Calculated properties

WC on top of Si(110) by r2SCAN with HSE06 band edges (remark: this method failed its lab check) => electron injection barrier 0.34 eV, hole injection barrier 0.78 eV